DFT results

Nb2NiSe6 (space group P-3m1) by r2SCAN+rVV10 => volume 21.0 Å³ per atom
BiMgK (space group P4/nmm), temperature: 900, bands: hse06, carriers: holes, doping: 19 by strained cells' stresses (r2SCAN+rVV10) => longitudinal modulus, as AMSET was given it 44 GPa